Computed values

CsBH2F2 [P1, #1]; optB88-vdW (remark: doubtful: it includes the strain energy of another functional's geometry); energy relative to the Imm2 order: -16.50 meV/atom